Simulation summary

According to r²SCAN+rVV10, rutile-phase TiO2 containing 1 V in place of Ti and 1 N in place of O per 16 formula units (lowest-energy config. found, stress = 0, SG Cm) (remark: not checked against measurements) has an effective coordination number of V of 4.3, a largest displacement of V from its ideal site of 0.24 Å, a largest displacement of O from its ideal site of 0.07 Å and a largest displacement of N from its ideal site of 0.09 Å.